crystal & space group & system & method & result \\
\hline
Y2Pt3NiGe4 & C222 & Gd at the Y position, 1 in 6 & PBEsol & average nearest-neighbor distance at the 16-coordinate dopant site 3.239 Å; volumetric strain based on volume per atom 0.643 % \\
Sr2Ag4GaSn3 & C222 & Na at the Sr position, 1 in 6 & r2SCAN & average nearest-neighbor distance at the 16-coordinate dopant site 3.605 Å \\